DFT results

We ran r2SCAN meta-GGA on La3Zn4Sn2 in C2/m and found that its zz component of the Sn electric-field-gradient tensor in its principal axis system is -8.44 ×10²¹ V/m² and its EFG asymmetry parameter η at the Sn site is 0.23. We ran r²SCAN+U on MnNpBr5 in C2/c and found that its zz component of the Mn electric-field-gradient tensor in its principal axis system is -1.39 ×10²¹ V/m², its EFG asymmetry parameter η at the Mn site is 0.52, its Mn quadrupolar coupling constant CQ (absolute value) is 11.1 MHz and its max. NQR freq. (Mn) is 3.19 MHz.